Sc3Ni2Cu in P-3m1 by HISS => volume 16.2 Å³/atom
C12H12Cl4N2Pt in P-1 by HISS => theoretical direct gap Eg,dir 2.495 eV